DFT results

MoF5(a) + BH2(a) → MoF4(a) + BH2F(a) on a Mo(110) surface by rev-vdW-DF2 (remark: the saddle is only one stage's, and another may be higher; DFT didn't follow the whole path) => Mo-F bond length in the transition state (breaking bond) 2.19 Å, F-B bond length in the transition state (forming bond) 1.76 Å, imaginary frequency of the transition state (magnitude, rigid slab) 353 cm-1, transition-state net Bader charge of the adsorbate -1.87 e, zero-point vibrational energy correction to the forward reaction barrier 0.01 eV